Calculated properties

## a C dangling bond (backed by three Si) with added SH near the interface of Al2O3 on 4H-SiC(0001), 1.1 Å into the 4H-SiC from interface 2, the C face, (000-1), of 4H-SiC against Al2O3
HISS results
remark: one site in one model; the site was built around H, so may be tight; a lower structure may be missing; the passivant also bonds to other atoms; a nearby site is lower; a lower state of another sort isn't counted; its depth differs with its charge; not checked against measurements
Eb (positive if bound) relative to an isolated SH radical at fixed charge 0: -0.28 eV
binding energy (positive if bound) relative to a free SH radical (Fermi level at the VBM of 4H-SiC): -0.28 eV
binding energy (positive if bound) relative to a free SH radical (Fermi level at mid-gap of 4H-SiC): -0.41 eV

## Si dangling bond (backed by two C and one N) with added SH near the interface of nitrided SiO2 on 4H-SiC(11-20), 4H-SiC side, 0.7 Å from interface no. 1
HSE06 hybrid DFT results
remark: one site in one model; the site was built around H, so may be tight; a lower structure may be missing; its depth differs with its charge; not checked against measurements
Eb (positive if bound) relative to an isolated SH radical at fixed charge 0: 3.22 eV
binding energy (positive if bound) relative to a free SH radical (Fermi level at the VBM of 4H-SiC): 1.83 eV
binding energy (positive if bound) relative to a free SH radical (Fermi level at mid-gap of 4H-SiC): 3.22 eV
binding energy (positive if bound) relative to a free SH radical (Fermi level at the CBM of 4H-SiC): 2.85 eV

## Si dangling bond (backed by two Si and one O) with added SH near the interface of La-doped HfO2/SiO2 on Si(001), distance from interface 4 0.4 Å, within Si, underside (001) face adjoining SiO2
r2SCAN meta-GGA results
remark: one site in one model; the site was built around H, so may be tight; a lower structure may be missing; its depth differs with its charge; not checked against measurements
Eb (positive if bound) relative to an isolated SH radical at fixed charge 0: 3.56 eV
SH dissociation energy to the free SH radical, Fermi level at the valence-band edge of silicon: 3.56 eV
passivation energy relative to a free SH radical (positive for binding), mid-gap Fermi level in Si: 3.56 eV
passivation energy relative to a free SH radical (positive for binding), EF at the conduction-band edge of Si: 3.56 eV